Simulation summary

RPBE gives rhombohedral Co9NbTaW [R3m, rhombohedral] (remark: doubtful: it includes the strain energy of another functional's geometry) an alloy formation enthalpy from the R3m parent compounds Ta2WCo9 and Nb2WCo9 of 0.091 meV per atom.